When the chlorine–cobalt neutral-atom pair in isolation (lowest-lying state found, central collision (b = 0), energy in the centre-of-mass frame) is calculated with scalar-relativistic LDA (remark: not checked against measurements), the distance of closest approach at 1 eV is 1.476 Å, the distance of closest approach at 3 eV is 1.422 Å, the distance of closest approach at 10 eV is 1.297 Å, the distance of closest approach at 30 eV is 1.115 Å, the distance of closest approach at 100 eV is 0.876 Å and the distance of closest approach at 300 eV is 0.684 Å.

When a full inhibitor layer of aniline (bound by aniline + OH* → C6H6N* + H2O) on OH-terminated amorphous Al2O3 (7.2 OH nm⁻²) (A = 1.11 nm², θ = 4.5 molecules nm⁻²) is calculated with ωB97M-V//r2SCAN+rVV10 (remark: r2SCAN+rVV10 missed its lab check on layers' densities and losses; one patch of a glass that a learned potential made; the full layer is unfavourable at 200 °C and 100 Pa; the slab has a lower form), the average energy change of the reaction per molecule is 0.22 eV and the reaction energy for re-adsorption of the most weakly bound molecule is 0.22 eV.

We ran PBEsol ΔSCF on r2SCAN geometries on the Vac_O–Mg_Ti pair in anatase (titanium dioxide) (charge 0, atom: Mg with 5 O at 1.96 to 2.01 Å, part of the defect) (remark: such values missed their lab check, which had only other elements; the frozen core may make Mg's shifts 10 to 20% too large) and found that its Mg 2p XPS chemical shift vs. Mg on the Ti site (q = -2) is 0.43 eV.

We ran HSE06-D3(BJ)//r2SCAN+rVV10 on the etch reaction SrF2(s) + Hacnac(g) → SrF(acnac)(g) + HF(g) (acnac = 4-iminopent-2-en-2-olate) of solid SrF2 in Fm-3m (remark: only r2SCAN+rVV10 has a lab check's verdict) and found that its energy change of the overall reaction per etched atom is 4.48 eV.

When the reaction OH* + AcOH → OAc* + H2O (AcOH = acetic acid) on Cu2O(100) with 5.6 bridging OH/nm² (model of native copper oxide) (in-plane cell area 1.43 nm²) is calculated with r2SCAN+rVV10 (remark: this method missed its lab check on barriers), the activation energy from the adsorbed state is 0.49 eV and the ETS relative to the separated reactants is -0.46 eV.

We ran r²SCAN on a Ga atom (bonded to 4 O at 1.83 to 1.92 Å) in a-InGaZnO (In:Ga:Zn = 2:1:2) (pristine structure from quench run 4) (remark: such values missed their lab check; a learned potential made the glass) and found that its ⁷¹Ga quadrupolar coupling constant C_Q is 12.4 MHz and its asymmetry parameter of the nuclear quadrupole interaction is 0.78.

When a free-standing (110) film of 8 cation layers cut from polar orthorhombic (Pca21) ZrO2 (polar axis c, at -1.5% biaxial strain, bare) is calculated with PBEsol on r2SCAN+rVV10 geometries (remark: not checked against measurements), the surface formation energy (mean of both faces, relative to the equally strained crystal) is 1.60 J/m², the energy with respect to strain-free monoclinic bulk (P21/c) is 515.0 meV per cation, the relative energy of the identically strained bulk counterpart (unstrained monoclinic P21/c bulk taken as zero) is 65.3 meV per cation and the absolute difference in E_vac between the top and bottom surfaces is 0.01 eV.

We ran HSE on a single N-for-O substitution in a low-density model of amorphous InGaZnO4 at 5.53 g/cm³ (first shell of the O site before the defect is introduced: Zn at 1.96 Å, In at 2.05 and 2.07 Å) (remark: a learned potential made the glass; not checked against measurements, and a related check on crystals missed; a single hole may be bound too weakly; one site in one model; includes a lasting rearrangement of the glass) and found that its correlation energy U including structural relaxation is 0.96 eV.

When the reaction CuO(dmap)* → CuO* + dmap* on Cu(111) (dmap: 1-dimethylamino-2-propoxide) is calculated with harmonic transition-state theory on rev-vdW-DF2 (remark: this method missed its lab check on barriers), the log₁₀ of the forward rate constant kf (s⁻¹) at 200 °C is 3.8, the log₁₀ of the forward rate constant kf (s⁻¹) at 300 °C is 5.4, the log₁₀ of the forward rate constant kf (s⁻¹) at 400 °C is 6.6 and the log10 of the site-normalized backward rate constant in s⁻¹ at unit coverages, 300 °C is 10.4.

We ran ωB97M-V//r2SCAN+rVV10 on the reaction Si-H* + HfI4 → Si-HfI3* + HI (ligand exchange on a hydrogen-ended surface) on H-saturated Si(100)-(2×1) dimer surface, one H per dimer atom (in-plane supercell area 1.18 nm²) (remark: not checked against measurements) and found that its adsorption energy before reaction (negative if bound) is -0.62 eV, its ΔE_rxn from the separated reactants to the separated products is 1.15 eV, its reaction energy ΔE, separated reactants → adsorbed products (before desorption) is 0.79 eV and its energy cost of desorbing the gaseous product from the surface is 0.36 eV.

When gaseous HfCl3(OiPr)⁺ (doublet, cation of: trichloro(isopropoxo)hafnium) is calculated with ωB97X-D3(BJ), the ZPE is 2.692 eV.

We ran HSE06 on r2SCAN geometries on the hexagonal stacking inclusion, four layers thick, on (111) in ZnSe (zinc selenide) in F-43m, No. 216 (for the two interfaces together) and found that its −eΔφ across the fault, going toward the cation face (φ = electrostatic potential) is 0.034 eV.

We ran r2SCAN+rVV10 on wurtzite AlN:Y with 25% cation substitution and Y columns running along the c axis (fully relaxed Al36Y12N48 supercell) (remark: the same calculation in HSE06 missed its lab check) and found that its theoretical electronic band gap (counting any defect levels) is 3.46 eV.

When an O atom (bonded to 1 Ga and 2 Zn; 3.29 Å from the defect) at an O vacancy holding one H (charge +1; as H on metal; the missing O was bonded to 2 In and 2 Zn; nearest metals In at 1.9 Å, Zn at 2.5 Å, In at 2.6 Å, Zn at 3.0 Å and Zn at 3.4 Å) in a-InGaZnO (In:Ga:Zn = 1:1:2) is calculated with LAK on r2SCAN geometries (remark: such values missed their lab check; a learned potential made the glass), the C_Q(¹⁷O) is 4.27 MHz.

When As_N at the 180° domain wall parallel to (10-10) in hexagonal wurtzite AlN (zigzag inversion domain boundary (IDB*), charge state q = 0, one defect per 185 Å² of wall, planar wall motion) is calculated with r2SCAN+rVV10 (remark: not checked against measurements), the energy barrier for the DW to step through the point defect, easy direction of motion is 5.898 eV, the migration barrier for the domain-wall step through the defect, harder direction is 5.981 eV, the overall energy barrier for the domain wall to pass the defect, easier direction is 6.085 eV, the overall energy barrier for the domain wall to pass the defect, harder direction is 6.110 eV and the DW migration barrier, defect-free, same wall area is 6.034 eV.

When polar orthorhombic Hf0.5Zr0.5O2 (space group 29) with cation-site Lu at 6.25% and compensating O vacancies on 1.56% of the O sublattice ((001) film, εxx = εyy = +2%, single SQS cell (Hf15Zr15Lu2O63)) is calculated with r2SCAN+rVV10 (remark: not checked against measurements), the ⟨ε^S⟩, static relative permittivity is 24.8, the εzz^S (static, z along the film normal) is 25.8, the mean high-frequency relative permittivity is 4.82, the static dielectric constant along the long a axis at fixed strain is 21.0, the low-frequency dielectric constant along [010], clamped cell is 27.5 and the static dielectric constant along the polar c axis at fixed strain is 25.8.

We ran rev-vdW-DF2 on the reaction Cu(acac)2* → Cu(acac)* + acac* on Al-terminated θ-CuAl2(001) precovered with 2.7 C2H5 per nm² (1.83 nm² cell, acac: acetylacetonate) (remark: the saddle has no imaginary mode on a rigid slab; the surface itself rearranges) and found that its Cu-O bond length in the transition state (breaking bond) is 3.31 Å, its Q_ads^TS (Bader, net) is -3.27 e and its ZPVE correction to the forward barrier height is 0.01 eV.

We ran r2SCAN+rVV10//rev-vdW-DF2 on SiBr4 on a C54 TiSi2(131) surface terminated by both Si and Ti atoms (indexed with a < b < c) (remark: the same calculation in rev-vdW-DF2 missed its lab check; a pose with a barely broken bond is lower; some starts fell apart, so it may be short-lived) and found that its adsorption energy ΔE_ads (exothermic negative) is -0.83 eV and its reaction energy to form it from the gases HBr, SiH4 and H2 is -3.96 eV.

When the reaction chain-C6* → CCCCC* + C* on Ru(0001) (chain-C6: a chain of bare carbon atoms) is calculated with harmonic transition-state theory on optB88-vdW//rev-vdW-DF2 (remark: the same calculation in rev-vdW-DF2 missed its lab check on barriers), the log₁₀ of the forward rate constant kf (s⁻¹) at 200 °C is 1.0, the log₁₀ of the forward rate constant kf (s⁻¹) at 300 °C is 3.0, the log₁₀ of the forward rate constant kf (s⁻¹) at 400 °C is 4.4 and the log10 of the site-normalized backward rate constant in s⁻¹ at unit coverages, 300 °C is -0.8.

When the gas-phase reaction Be(OH)2 → Be(OH) + OH is calculated with a collision-limit estimate on PBE0-D3(BJ) (remark: not checked against measurements), the log10 of the upper-bound first-order rate constant (s⁻¹) in the high-pressure limit at 200 °C is -43.7, the log10 of the upper-bound first-order rate constant (s⁻¹) in the high-pressure limit at 300 °C is -33.0 and the log10 of the upper-bound first-order rate constant (s⁻¹) in the high-pressure limit at 400 °C is -25.6.

When TiO2 (anatase, 12 f.u.) with 4 of the Ti sites occupied by Al and 2 of the O sites vacant (one special quasirandom structure, stress-free, space group P1) is calculated with HSE06 on r2SCAN+rVV10 geometries (remark: not checked against measurements), the theoretical electronic band gap is 4.76 eV.

We ran a collision-limit estimate on CCSD(T)//PBE0-D3(BJ) on the gas-phase reaction MgCp(NH2) → MgCp + NH2 (remark: not checked against measurements) and found that its log10 of the upper-bound first-order rate constant (s⁻¹) in the high-pressure limit at 200 °C is -22.2, its log10 of the upper-bound first-order rate constant (s⁻¹) in the high-pressure limit at 300 °C is -15.5 and its log10 of the upper-bound first-order rate constant (s⁻¹) in the high-pressure limit at 400 °C is -10.8.

We ran PBEsol ΔSCF on HSE06 geometries on a Zn atom (bonded to 2 O at 1.91 to 1.98 Å and 1 In at 2.76 Å; 1.6 Å from the defect's centre; 3.3 Å into the amorphous InGa3Zn2O8 from the interface) at an O vacancy (charge 0; 2.5 Å into the amorphous InGa3Zn2O8 from the interface) in a stack of bilayer of a-HfO2 on top of a-InGa3Zn2O8 (remark: atoms' shifts narrowly missed their lab check; one small model of the interface) and found that its Zn 2p binding energy shift relative to the average inside the defect-free amorphous InGa3Zn2O8 is 0.22 eV, its Zn 2p initial-state shift with respect to the average binding energy in the interior of the amorphous InGa3Zn2O8 without the defect is 0.95 eV and its final-state shift ΔEFS(Zn 2p) vs. the mean line inside a-InGa3Zn2O8 without the defect is -0.73 eV.

We ran GGA-PBEsol on a coherent epitaxial Ir film on Nb(100) (remark: the same calculation in r2SCAN+rVV10 missed its lab check on wetting) and found that its differential formation energy per atom of monolayer 1, unstrained bulk metal reference (wetting if negative) is -0.93 eV, its layer-resolved formation energy per atom, ML 2, relative to unstrained bulk metal is 1.00 eV, its layer-resolved formation energy per atom, ML 3, relative to unstrained bulk metal is 0.46 eV, its surface energy change Δγ at 1 ML, with the film metal referenced to its bulk is -1.39 J/m², its Eb(1 ML) = (E_slab + N E_atom − EML/slab)/N is 9.30 eV and its energy per atom to bury the first monolayer beneath the top substrate layer is 0.27 eV.

When an isolated pair of neutral Si and Hf atoms (lowest electronic state found, classical scattering by the repulsive part of the potential, by centre-of-mass energy) is calculated with scalar-relativistic r2SCAN (remark: not checked against measurements), the diffusion cross section at 100 eV is 3.92 Å², the diffusion cross section at 300 eV is 2.39 Å², the diffusion cross section at 1000 eV is 1.23 Å² and the diffusion cross section at 3000 eV is 0.625 Å².

When the reaction OH* + EtOH → OEt* + H2O (EtOH = ethanol) on OH-terminated amorphous HfO2 (6.7 OH nm⁻²) (in-plane cell area 1.19 nm²) is calculated with r2SCAN+rVV10 (remark: one patch of a glass that a learned potential made), the Hf–O bond length of the newly formed bond in the product is 2.01 Å.

When one Ne atom in amorphous SiBCN with 8% H (modelled as Si28B24N54C8H10) is calculated with rev-vdW-DF2 on r2SCAN+rVV10 geometries (remark: not checked against measurements; the glass is a bond-switching model), the median lowest-site insertion energy E_ins (5 cells, free-gas reference, negative = bound) is -0.12 eV.

When the unimolecular gas-phase decomposition of the rearranged Nb(O)H3 monocation to NbH3⁺ + O is calculated with ωB97M-V//ωB97X-D3(BJ) (remark: not checked against measurements; unsure, as CCSD(T) disagrees), the ΔE of dissociation at 0 K is 7.46 eV.

When SiBrI adsorbed on Si-terminated tetragonal MoSi2(112) is calculated with rev-vdW-DF2 (remark: this method missed its lab check), the formation energy relative to HBr(g), SiH4(g), HI(g) and H2(g) is -2.47 eV.

We ran r2SCAN on r2SCAN+rVV10 geometries on a surface Mo atom (bonded to O and 10 Mo, and to Cl of the adsorbate; 1.1 Å below the adsorbate-free surface's top heavy atom; one of 2 alike) beside intact adsorbed AlCl3 on Mo(110)-(2×1) with 0.5 ML of O in threefold hollow sites (coverage 0.89 × 10¹⁴ cm⁻²) (remark: at best metastable, as a reacted form is lower) and found that its Bader atomic charge q(Mo) in the electronic ground state is 0.31 e, its atoms-in-molecules (AIM) charge on Mo with the core vacancy present and its charge counted is -0.12 e and its spread of the Mo 3d5/2 initial-state shifts across like atoms (highest minus lowest) is 0.16 eV.

When the first intermediate in the aqueous cleavage of the Si-Ge bond of SiH2(OH)-GeH3 (a cluster model of SiGe) by water (3 further explicit waters, in pure water, associative path; at this point: adduct) is calculated with B3LYP-D4/C-PCM, the Si–Ge distance to the leaving group is 2.583 Å.

When RuO4 adsorbed on α-cristobalite SiO2(101) with a surface NH2 density of 4.9 nm⁻² (in-plane cell area 1.63 nm²) is calculated with transition-state theory on r2SCAN+rVV10 (remark: not checked against measurements; the slab has a lower form; the surface is metastable, as it has a lower form), the activation energy of non-dissociative desorption at 250 °C (Arrhenius) is 0.39 eV, the log₁₀ of the Arrhenius prefactor for desorption of the intact molecule, in s⁻¹, at 250 °C is 15.7, the log10 of the rate constant for non-dissociative desorption in s⁻¹ at 150 °C is 11.0, the log10 of the rate constant for non-dissociative desorption in s⁻¹ at 250 °C is 12.0, the log10 of the rate constant for non-dissociative desorption in s⁻¹ at 350 °C is 12.5 and the log10 of the rate constant for non-dissociative desorption in s⁻¹ at 450 °C is 12.9.